DFT results

Q: What does SevenNet-l3i5 (machine-learned potential) give for CdAg5Sr [I-4m2, no. 119]?
A: The volume is 21.6 Å3/atom.